Computed values

r2SCAN+rVV10 predicts that the (20-21) surface of Sc2BiSe (space group P63/mmc) has a surface energy of 1.01 J/m2.